First-principles data

DFT (PBEsol) predicts that NbWCN (Pmm2) (-4.5% biaxial strain in the (010) plane) has a lattice parameter a of 2.711 Å, a lattice parameter b of 3.019 Å, a cell parameter along the c axis of 4.848 Å, a D_calc of 12.67 g/cc, an average nearest-neighbour interatomic distance of 2.124 Å and a shortest N–neighbor distance in the first coordination shell of 2.159 Å. AM05 predicts that ordered Cd₀.₅Hg₀.₅S (#8) (-1% uniaxial strain along [100]) has a calculated energy band gap of 0.50 eV. DFT (PBE) gives L12 PtNi3 (Pm-3m) a density of states within about 0.2 eV of the Fermi energy of 1.580 states/eV per atom, a spin polarization around the Fermi energy of -65.16 % and a largest atomic spin magnetic moment of 0.709 Bohr magnetons. DFT (PBE) predicts that a sheet of CuAlI4 (-0.5% biaxial strain in its plane) has an electron effective mass of 0.62 m₀. As measured, Sb2Se3 (Pnma) has an electron mass of 2.2 m_e. PBE+D3(BJ) gives orthorhombic antimony selenide an electron effective mass of 0.18 m₀. Measurements on Te (rhombic (as listed), metallic) at ambient pressure find a density of 6.25 g/cm³. DFT (PBEsol) predicts that tellurium (Te) (#12) (at 1 GPa) has a lattice parameter a of 7.458 Å, a lattice parameter b of 4.301 Å, a cell parameter along the c axis of 5.688 Å, a D_calc of 6.968 g/cc, an average nearest-neighbour interatomic distance of 3.093 Å and a shortest Te–neighbor distance in the first coordination shell of 3.092 Å. Measurements on unstrained ZnS (phase not stated) find a hole mass of 0.57 m_e (weighted average). DFT (r2SCAN) predicts that 10H-ZnS (P63mc) (-1.6% biaxial strain in the (0001) plane) has a reciprocal of the direction-averaged inverse hole effective mass of 0.470 m₀, an E_strained − E_unstrained of 5.381 meV atom⁻¹ and a mean in-plane stress σ∥ (positive = tensile) of -2.701 GPa. DFT (PBE) gives Ta3NbN4 (Pmm2) an enthalpy of formation of -1.14 eV atom⁻¹.